Crystal & Method & Remark & Minimum thermal conductivity κ$_{min}$ at 300 K from the Cahill model [W/m·K] & High-temperature limit of the Cahill-Pohl minimum thermal conductivity [W/m·K] & Longitudinal acoustic (LA) sound velocity v$_{LA}$ [km/s] & S-wave velocity [km/s] \\
\hline
amorphous tantalum hafnium aluminum niobium oxide (Ta$_{0.48}$Hf$_{0.26}$Al$_{0.15}$Nb$_{0.11}$O$_{2.22}$) & r²SCAN+rVV10 & a learned potential made the glass & 0.80 & 0.87 & 4.20 & 2.30 \\
a-SiC$_{1.632}$ (2.567 g/cc) & r²SCAN+rVV10 & a learned potential made the glass & 1.6 & 2.4 & 10.1 & 6.14 \\
a-Te-Ga-Sb-Se (28 at.% Ga, 27 at.% Sb and 6 at.% Se, balance Te) & r²SCAN+rVV10 & a learned potential made the glass; its conductivities tend to be high & 0.31 & 0.32 & 2.68 & 1.52 \\
a-Si-P-O (cation ratio Si:P = 81:19) & r²SCAN+rVV10 & a learned potential made the glass & 1.0 & 1.1 & 5.59 & 3.34 \\
amorphous Ga52Ge28W20 oxide & r²SCAN+rVV10 & a learned potential made the glass; the cells have voids & 0.72 & 0.77 & 3.77 & 2.19 \\
amorphous Ti46Ge33Ta21 oxide & r²SCAN+rVV10 & a learned potential made the glass & 0.90 & 0.99 & 4.72 & 2.66 \\
a-Se-Te-P (25 at.% Te and 5 at.% P, balance Se) & r²SCAN+rVV10 & a learned potential made the glass; its conductivities tend to be high & 0.24 & 0.24 & 2.11 & 1.10 \\
amorphous Sn60In40 oxide & r²SCAN+rVV10 & a learned potential made the glass & 0.92 & 1.0 & 5.06 & 2.59 \\
amorphous zirconium hafnium lanthanum oxide (Zr$_{0.63}$Hf$_{0.32}$La$_{0.05}$O$_{1.975}$) & r²SCAN+rVV10 & a learned potential made the glass & 0.97 & 1.1 & 5.37 & 2.68 \\
a-AlHfZrON (32.1 at.% Al, 5.5 at.% Hf, 4.6 at.% Zr, 36.4 at.% O and 21.4 at.% N) & r²SCAN+rVV10 & a learned potential made the glass & 1.3 & 1.6 & 7.10 & 3.87 \\
amorphous indium hafnium zinc gallium oxide (In$_{0.57}$Hf$_{0.24}$Zn$_{0.12}$Ga$_{0.07}$O$_{1.56}$) & r²SCAN+rVV10 & a learned potential made the glass & 0.90 & 1.0 & 4.90 & 2.44 \\
amorphous aluminum lanthanum hafnium oxide (Al$_{0.75}$La$_{0.18}$Hf$_{0.07}$O$_{1.535}$) & r²SCAN+rVV10 & a learned potential made the glass & 1.1 & 1.4 & 6.12 & 3.34 \\
a-Si-Se-Te (29 at.% Se and 23 at.% Te, balance Si) & r²SCAN+rVV10 & a learned potential made the glass; its conductivities tend to be high & 0.37 & 0.38 & 3.04 & 1.76 \\
a-Hf-La-O (cation ratio Hf:La = 91:9) & r²SCAN+rVV10 & a learned potential made the glass & 0.90 & 0.99 & 4.77 & 2.45 \\
amorphous Zr59Y21Ti20 oxide & r²SCAN+rVV10 & a learned potential made the glass & 1.1 & 1.3 & 6.05 & 3.09 \\
a-Se-Ge-Si-Sb (20 at.% Ge, 16 at.% Si and 7 at.% Sb, balance Se) & r²SCAN+rVV10 & a learned potential made the glass; its conductivities tend to be high & 0.31 & 0.31 & 2.52 & 1.38 \\
amorphous tantalum tungsten oxide (Ta$_{0.72}$W$_{0.28}$O$_{2.64}$) & r²SCAN+rVV10 & a learned potential made the glass & 0.65 & 0.69 & 3.53 & 2.02 \\
amorphous Si45Al41Zr14 oxide & r²SCAN+rVV10 & a learned potential made the glass & 1.1 & 1.4 & 6.17 & 3.58 \\
amorphous aluminum silicon yttrium oxide (Al$_{0.61}$Si$_{0.23}$Y$_{0.16}$O$_{1.615}$) & r²SCAN+rVV10 & a learned potential made the glass & 1.2 & 1.5 & 6.74 & 3.64 \\
amorphous Al59P23Si18 oxide & r²SCAN+rVV10 & a learned potential made the glass & 1.2 & 1.5 & 6.59 & 3.71 \\
a-Te-As-Ge (39 at.% As and 8 at.% Ge, balance Te) & r²SCAN+rVV10 & a learned potential made the glass; its conductivities tend to be high & 0.25 & 0.25 & 2.22 & 1.19 \\
amorphous Si78Al22 oxynitride with 68% N & r²SCAN+rVV10 & a learned potential made the glass & 1.5 & 2.2 & 9.14 & 5.25 \\
amorphous Si83Li17 oxide & r²SCAN+rVV10 & a learned potential made the glass & 1.1 & 1.2 & 5.82 & 3.54 \\
amorphous bismuth titanium tellurium oxide (Bi$_{0.34}$Ti$_{0.07}$Te$_{0.59}$O$_{1.83}$) & r²SCAN+rVV10 & a learned potential made the glass & 0.52 & 0.54 & 2.95 & 1.61 \\